Relaxed structures from a DFT study of interstitial Cu at the P core of the 90° Shockley partial in InP (F-43m)

They can include metastable forms and reference structures, such as a clean host or a free molecule. Learned potentials proposed many of the starting structures, and made any amorphous part.

The defect in the dipole's cell (CuIn288P288, charge -3), relaxed in r2SCAN:
577
Lattice="20.4103 -20.5032 0.021 22.9027 20.5032 -0.0398 0 0 16.707" pbc="T T T"
P 21.223 -17.527 0.018
In 23.615 -16.666 0.018
P 16.281 -14.102 0.022
In 18.694 -13.25 0.019
P 11.416 -10.696 0.027
P 18.67 -10.686 0.01
In 21.083 -9.833 0.005
P 21.121 -7.274 0.003
In 30.667 -6.485 0.003
In 8.954 -6.377 0.019
P 23.651 -3.851 -0.003
P 37.664 -3.867 0.042
P 8.857 -3.82 0.021
In 3.973 -2.983 0.011
P 39.773 -0.44 0.009
In 1.142 0.422 0.006
In 8.198 0.405 0.037
P 36.88 2.929 0.011
In 39.277 3.831 -0.003
In 17.382 3.902 -0.011
In 24.496 3.851 -0.018
P 31.88 6.326 0.019
P 17.447 6.443 -0.008
P 24.603 6.412 -0.014
In 34.309 7.208 0.007
In 19.836 7.292 -0.017
In 27.027 7.257 -0.008
P 19.842 9.84 -0.014
P 27.056 9.821 -0.011
In 15.045 10.653 0.011
In 22.239 10.697 -0.02
In 29.479 10.67 0
P 29.445 13.236 -0.015
P 22.187 13.25 -0.024
In 17.37 14.098 0.001
In 24.589 14.104 -0.024
P 24.468 16.658 -0.035
In 19.62 17.514 -0.008
In 33.014 -3.057 0.083
P 3.568 -0.443 0.073
In 37.328 0.356 0.114
In 31.868 3.723 0.065
P 15.003 13.189 0.05
In 14.539 0.596 0.195
P 33.709 -0.712 0.515
In 12.054 0.599 1.466
P 12.75 -3.728 1.932
In 12.67 -6.309 2.033
P 29.924 -0.498 2.035
P 11.428 3.042 2.016
In 6.762 3.897 2.036
In 13.79 3.947 2.042
In 9.075 7.288 2.028
P 17.637 -17.515 2.115
In 20.035 -16.657 2.111
P 19.921 -14.098 2.102
P 27.092 -14.06 2.068
In 15.02 -13.291 2.112
In 22.323 -13.246 2.097
P 15.033 -10.702 2.101
P 22.285 -10.689 2.091
P 29.46 -10.677 2.07
In 31.874 -9.88 2.075
In 10.217 -9.78 2.116
In 17.456 -9.836 2.1
In 24.683 -9.824 2.087
P 31.864 -7.352 2.071
P 17.507 -7.267 2.103
P 24.708 -7.273 2.083
P 10.231 -7.188 2.106
In 19.932 -6.413 2.095
In 27.111 -6.425 2.075
P 20.073 -3.853 2.101
P 27.19 -3.874 2.071
P 5.233 -3.82 2.111
In 22.497 -2.975 2.087
In 29.591 -3.037 2.063
In 7.653 -2.919 2.146
In 15.273 -2.935 2.059
In 36.503 -2.884 2.123
P 15.895 -0.448 2.114
P 22.859 -0.43 2.089
In 4.807 0.43 2.14
In 18.266 0.42 2.102
In 25.283 0.449 2.053
In 40.942 0.437 2.076
P 4.402 2.975 2.08
P 18.508 2.976 2.075
P 25.69 2.993 2.074
In 35.576 3.642 2.116
In 28.157 3.83 2.082
In 20.9 3.854 2.076
P 35.511 6.276 2.085
P 21.006 6.412 2.073
P 28.237 6.4 2.084
P 13.845 6.479 2.072
In 30.687 7.215 2.112
In 16.25 7.271 2.078
In 23.41 7.279 2.073
P 16.251 9.811 2.088
P 23.44 9.838 2.071
P 30.708 9.806 2.088
In 18.637 10.682 2.075
In 25.85 10.697 2.074
P 18.589 13.226 2.072
P 25.816 13.258 2.069
In 20.975 14.092 2.069
In 28.232 14.122 2.074
P 20.86 16.638 2.059
In 23.24 17.506 2.058
P 22.932 20.055 2.065
In 34.233 -6.437 2.167
P 34.164 -3.913 2.224
P 36.074 -0.398 2.153
P 33.045 2.825 2.182
P 7.261 -0.378 2.257
In 32.351 0.305 2.36
P 12.315 -0.424 3.852
In 37.471 0.415 4.033
P 30.646 -4.062 4.127
In 11.64 -2.89 4.09
In 28.814 0.415 4.088
P 14.922 2.971 4.115
P 7.881 3.106 4.149
In 10.271 3.943 4.116
P 10.265 6.484 4.118
P 21.242 -17.519 4.201
In 23.636 -16.661 4.195
P 16.301 -14.087 4.194
P 23.518 -14.105 4.186
In 18.712 -13.24 4.189
In 25.91 -13.247 4.174
P 11.419 -10.692 4.197
P 18.685 -10.679 4.184
P 25.862 -10.697 4.172
In 28.26 -9.863 4.161
In 13.831 -9.781 4.177
In 21.096 -9.828 4.18
P 21.138 -7.27 4.177
P 28.254 -7.327 4.162
P 13.856 -7.193 4.156
In 30.669 -6.575 4.157
In 16.304 -6.373 4.187
In 23.544 -6.4 4.171
In 9.031 -6.245 4.195
P 37.726 -3.877 4.155
P 16.417 -3.809 4.194
P 23.672 -3.846 4.17
P 9.068 -3.638 4.205
In 3.953 -2.993 4.194
In 18.882 -2.971 4.184
In 26.081 -2.982 4.161
P 3.585 -0.448 4.191
P 19.316 -0.437 4.245
P 26.409 -0.436 4.156
P 39.884 -0.439 4.198
In 1.183 0.434 4.181
In 14.708 0.399 4.189
In 21.735 0.443 4.2
P 29.354 2.942 4.18
P 22.074 2.992 4.167
P 36.923 2.962 4.197
In 17.313 3.828 4.153
In 24.496 3.865 4.157
In 39.316 3.853 4.163
P 31.885 6.317 4.215
P 17.414 6.384 4.16
P 24.611 6.428 4.161
In 34.314 7.214 4.16
In 12.663 7.299 4.161
In 19.806 7.256 4.159
In 27.033 7.287 4.162
P 12.652 9.834 4.162
P 19.832 9.81 4.157
P 27.078 9.857 4.161
In 15.057 10.645 4.175
In 22.227 10.68 4.161
In 29.505 10.728 4.163
P 15.036 13.177 4.194
P 22.184 13.233 4.157
P 29.511 13.311 4.157
In 17.403 14.088 4.161
In 24.583 14.092 4.158
P 24.458 16.645 4.153
In 19.679 17.516 4.156
In 32.958 -3.108 4.327
In 31.88 3.712 4.264
In 8.372 0.589 4.388
P 32.282 -0.623 4.958
In 10.853 0.59 5.657
P 30.247 -0.623 5.94
P 36.311 -0.466 6.098
P 27.213 -3.88 6.25
In 29.623 -3.108 6.208
In 36.554 -3.014 6.234
P 11.438 3.038 6.179
P 25.682 3.008 6.25
In 20.882 3.85 6.248
In 13.826 3.863 6.22
In 28.133 3.854 6.231
P 13.84 6.417 6.232
In 16.238 7.246 6.247
In 9.076 7.288 6.219
In 23.402 7.274 6.247
In 18.641 10.661 6.246
P 18.604 13.206 6.238
P 25.807 13.243 6.248
In 28.221 14.1 6.243
P 20.876 16.639 6.247
P 17.642 -17.509 6.301
In 20.044 -16.652 6.295
P 19.922 -14.092 6.283
P 27.093 -14.061 6.277
In 15.077 -13.228 6.278
In 22.326 -13.243 6.276
P 15.056 -10.656 6.264
P 22.289 -10.684 6.27
P 29.461 -10.671 6.254
In 31.867 -9.856 6.274
In 10.218 -9.776 6.28
In 17.48 -9.817 6.27
In 24.688 -9.818 6.258
P 17.528 -7.256 6.261
P 24.718 -7.266 6.259
P 31.86 -7.321 6.272
P 10.229 -7.186 6.281
In 34.259 -6.502 6.299
In 19.952 -6.405 6.264
In 27.126 -6.431 6.254
In 12.667 -6.308 6.267
P 34.225 -3.967 6.343
P 20.095 -3.85 6.258
P 5.213 -3.85 6.275
P 12.734 -3.723 6.272
In 22.521 -2.975 6.261
In 7.62 -2.927 6.273
In 15.235 -2.917 6.303
P 7.012 -0.436 6.324
P 22.918 -0.434 6.268
In 4.647 0.426 6.318
In 18.086 0.435 6.314
In 25.328 0.461 6.258
In 40.995 0.452 6.272
P 4.392 2.984 6.273
P 18.477 2.977 6.251
In 35.682 3.84 6.27
In 6.763 3.891 6.265
P 20.996 6.41 6.251
P 28.231 6.419 6.252
P 35.564 6.408 6.26
In 30.671 7.257 6.266
P 16.253 9.788 6.251
P 23.434 9.832 6.251
P 30.701 9.836 6.256
In 25.846 10.685 6.251
In 20.986 14.089 6.251
In 23.256 17.516 6.252
P 22.994 20.072 6.269
P 15.632 -0.378 6.42
P 33.259 2.919 6.353
In 33.97 0.421 6.58
P 10.584 -0.439 8.031
In 29.133 0.429 8.183
In 37.407 0.389 8.19
In 25.906 -13.192 8.35
P 25.883 -10.644 8.348
In 28.288 -9.804 8.339
P 28.316 -7.253 8.345
P 13.891 -7.234 8.332
P 30.8 -3.855 8.337
P 37.72 -3.927 8.322
P 16.472 -3.846 8.346
P 23.701 -3.833 8.345
In 18.915 -2.988 8.348
In 26.12 -2.956 8.336
In 11.27 -2.909 8.266
P 19.335 -0.452 8.341
P 26.624 -0.425 8.254
P 39.808 -0.449 8.329
In 21.735 0.448 8.328
P 7.94 2.981 8.33
P 22.064 2.996 8.338
P 29.399 2.979 8.285
P 15.003 3.107 8.333
In 39.306 3.846 8.349
In 10.298 3.898 8.278
In 17.377 3.906 8.344
In 24.487 3.869 8.334
P 10.26 6.444 8.3
P 17.443 6.447 8.343
P 24.597 6.426 8.341
P 31.885 6.369 8.349
In 34.313 7.247 8.345
In 12.66 7.26 8.319
In 19.832 7.295 8.342
In 27.024 7.263 8.345
P 12.651 9.798 8.329
P 19.841 9.843 8.346
P 27.054 9.826 8.344
In 15.058 10.609 8.34
In 22.239 10.696 8.343
P 22.192 13.248 8.347
P 29.443 13.241 8.34
In 17.408 14.037 8.325
In 24.594 14.102 8.343
P 24.477 16.655 8.344
In 19.661 17.496 8.328
P 21.242 -17.518 8.39
In 23.63 -16.652 8.382
P 16.289 -14.091 8.374
P 23.525 -14.092 8.367
In 18.705 -13.24 8.371
P 11.417 -10.667 8.377
P 18.681 -10.676 8.364
In 13.842 -9.807 8.358
In 21.096 -9.821 8.359
P 21.142 -7.26 8.356
In 8.953 -6.374 8.374
In 16.329 -6.4 8.353
In 23.555 -6.393 8.35
In 30.723 -6.415 8.356
P 8.856 -3.818 8.377
In 3.982 -2.986 8.381
In 1.189 0.435 8.428
In 8.198 0.405 8.396
P 36.902 2.933 8.354
In 31.89 3.785 8.367
In 29.476 10.676 8.351
P 15.034 13.141 8.354
In 33.23 -3.098 8.504
P 3.6 -0.443 8.459
In 14.533 0.598 8.553
P 34.003 -0.633 8.983
In 12.052 0.597 9.824
P 35.999 -0.637 10.044
P 12.75 -3.725 10.286
In 25.357 0.445 10.33
P 27.091 -14.057 10.423
P 22.293 -10.682 10.445
P 29.45 -10.677 10.424
In 31.857 -9.883 10.433
In 24.694 -9.812 10.442
P 31.84 -7.352 10.437
P 24.732 -7.258 10.436
In 19.939 -6.408 10.443
In 27.136 -6.4 10.432
In 12.67 -6.305 10.388
P 20.085 -3.848 10.444
P 27.254 -3.845 10.422
In 36.522 -3.14 10.418
In 22.511 -2.968 10.421
In 29.668 -3.008 10.436
In 15.272 -2.932 10.414
P 30.035 -0.458 10.369
P 22.91 -0.426 10.399
P 4.407 2.977 10.443
P 11.427 3.041 10.37
P 18.505 2.984 10.431
P 25.706 2.993 10.402
In 35.54 3.7 10.419
In 28.176 3.808 10.411
In 6.766 3.901 10.394
In 13.789 3.944 10.397
In 20.899 3.861 10.434
P 35.51 6.311 10.421
P 21.003 6.419 10.433
P 28.245 6.384 10.421
P 13.845 6.476 10.426
In 9.072 7.288 10.382
In 16.251 7.266 10.434
In 23.408 7.28 10.435
P 16.25 9.805 10.441
P 23.438 9.839 10.435
P 30.707 9.814 10.437
In 18.634 10.68 10.437
In 25.851 10.693 10.435
P 18.581 13.229 10.442
P 25.818 13.254 10.434
In 20.968 14.094 10.432
In 28.234 14.118 10.436
P 20.841 16.645 10.434
In 23.227 17.51 10.425
P 22.868 20.058 10.434
P 17.634 -17.514 10.473
In 20.037 -16.653 10.474
P 19.919 -14.095 10.459
In 15.027 -13.28 10.462
In 22.323 -13.24 10.453
P 15.036 -10.694 10.452
In 10.216 -9.773 10.472
In 17.46 -9.832 10.453
P 17.512 -7.263 10.454
P 10.232 -7.184 10.461
In 34.254 -6.61 10.487
P 5.237 -3.825 10.478
In 7.656 -2.921 10.507
P 15.895 -0.446 10.468
In 4.824 0.433 10.52
In 18.263 0.427 10.458
In 40.858 0.433 10.46
P 33.023 2.917 10.492
In 30.684 7.226 10.457
P 34.211 -4.109 10.575
P 7.272 -0.379 10.622
In 32.422 0.41 10.683
P 12.319 -0.425 12.21
In 11.644 -2.89 12.447
In 36.982 0.357 12.422
P 16.267 -14.128 12.545
P 23.516 -14.104 12.54
In 18.683 -13.266 12.543
In 25.909 -13.241 12.528
P 11.42 -10.694 12.55
P 18.671 -10.7 12.536
P 25.867 -10.688 12.527
In 13.831 -9.782 12.532
In 21.083 -9.841 12.531
In 28.266 -9.842 12.517
P 21.131 -7.281 12.525
P 28.271 -7.301 12.521
P 13.857 -7.193 12.509
In 30.679 -6.491 12.527
In 16.305 -6.373 12.538
In 23.537 -6.406 12.517
P 30.7 -3.962 12.534
P 23.666 -3.852 12.505
P 16.421 -3.808 12.543
In 18.888 -2.97 12.527
In 26.076 -2.981 12.498
P 3.555 -0.45 12.545
P 26.398 -0.437 12.453
P 39.546 -0.436 12.451
In 1.143 0.426 12.542
In 14.712 0.399 12.546
In 21.767 0.435 12.52
In 28.82 0.41 12.463
P 29.349 2.944 12.523
P 36.822 2.934 12.5
P 14.925 2.972 12.471
P 22.086 2.986 12.511
P 7.885 3.103 12.503
In 17.314 3.834 12.512
In 24.513 3.848 12.501
In 39.257 3.8 12.504
In 10.273 3.941 12.471
P 17.411 6.391 12.523
P 24.62 6.414 12.51
P 10.263 6.481 12.47
In 34.311 7.213 12.52
In 12.66 7.294 12.513
In 19.804 7.263 12.521
In 27.045 7.267 12.511
P 12.647 9.826 12.511
P 19.823 9.819 12.525
P 27.085 9.84 12.514
In 15.06 10.615 12.541
In 22.222 10.683 12.521
In 29.509 10.717 12.523
P 22.172 13.238 12.522
P 29.515 13.301 12.515
In 17.377 14.086 12.532
In 24.574 14.093 12.517
P 24.445 16.647 12.515
In 19.611 17.535 12.504
P 21.24 -17.522 12.558
In 23.635 -16.659 12.551
In 9.034 -6.25 12.554
P 37.665 -3.869 12.571
P 9.073 -3.642 12.562
In 33.085 -3.115 12.635
In 3.943 -2.994 12.552
P 33.617 -0.636 12.599
P 19.338 -0.438 12.583
In 31.855 3.742 12.615
P 31.878 6.338 12.561
P 15.028 13.139 12.571
In 8.383 0.589 12.748
Cu 31.742 -0.589 13.694
In 10.861 0.592 14.016
P 11.442 3.041 14.534
P 17.594 -17.527 14.637
In 20.006 -16.677 14.637
P 19.898 -14.115 14.634
P 27.088 -14.067 14.629
In 22.303 -13.263 14.628
In 15.061 -13.248 14.635
P 15.048 -10.673 14.616
P 22.268 -10.705 14.623
P 29.452 -10.681 14.606
In 31.855 -9.863 14.619
In 10.221 -9.788 14.64
In 17.471 -9.829 14.622
In 24.666 -9.842 14.61
P 17.521 -7.267 14.611
P 24.68 -7.295 14.611
P 31.839 -7.335 14.623
P 10.233 -7.195 14.638
In 27.082 -6.466 14.608
In 19.944 -6.414 14.613
In 12.669 -6.312 14.622
P 5.214 -3.854 14.624
P 20.087 -3.859 14.603
P 27.12 -3.93 14.6
P 12.74 -3.726 14.626
In 29.502 -3.096 14.6
In 22.512 -2.984 14.6
In 7.62 -2.929 14.625
P 29.776 -0.599 14.556
P 22.91 -0.445 14.604
In 25.323 0.445 14.582
In 40.784 0.413 14.555
P 4.393 2.98 14.623
P 18.484 2.974 14.603
P 25.689 2.992 14.6
In 20.893 3.839 14.596
In 28.141 3.839 14.599
In 35.624 3.796 14.64
In 6.762 3.888 14.617
In 13.83 3.865 14.575
P 13.841 6.419 14.585
P 21.002 6.401 14.602
P 28.236 6.407 14.608
P 35.552 6.377 14.612
In 30.677 7.239 14.64
In 9.071 7.281 14.569
In 16.236 7.255 14.613
In 23.41 7.262 14.598
P 16.245 9.798 14.634
P 23.437 9.823 14.601
P 30.705 9.822 14.616
In 18.628 10.684 14.611
In 25.849 10.675 14.6
P 18.573 13.233 14.62
P 25.808 13.235 14.597
In 20.957 14.109 14.603
In 28.222 14.095 14.595
P 20.825 16.662 14.595
In 23.212 17.525 14.595
P 22.848 20.074 14.574
In 34.237 -6.518 14.673
P 34.173 -4.007 14.73
In 36.468 -2.978 14.674
In 15.242 -2.918 14.655
P 7.011 -0.439 14.672
P 36.214 -0.438 14.691
In 4.646 0.422 14.659
In 18.107 0.429 14.659
P 33.189 2.937 14.699
P 15.647 -0.38 14.771
In 33.741 0.423 15.011
P 10.585 -0.442 16.384
In 11.272 -2.911 16.618
In 10.299 3.9 16.631
P 23.511 -14.108 16.715
In 25.892 -13.214 16.702
P 25.859 -10.671 16.701
In 13.837 -9.821 16.713
In 28.264 -9.843 16.694
P 28.264 -7.305 16.697
P 13.889 -7.245 16.686
In 16.327 -6.407 16.706
In 23.53 -6.408 16.704
P 30.66 -3.961 16.684
P 16.474 -3.852 16.7
In 18.918 -2.995 16.701
In 26.06 -2.973 16.693
P 19.343 -0.46 16.694
P 26.441 -0.432 16.683
In 21.747 0.436 16.679
In 28.884 0.443 16.655
P 7.942 2.981 16.681
P 22.069 2.985 16.69
P 29.352 2.971 16.688
P 15.006 3.107 16.687
P 10.261 6.445 16.651
In 12.662 7.264 16.67
P 12.652 9.801 16.674
